HSE gives Rh$_{6}$Ni$_{5}$ [P-1] a density of states within about 0.4 eV of the Fermi level of 0.519 states/eV per atom, a spin polarisation near the Fermi level of -14.36 % and a largest spin moment on one atom of 1.191 μB.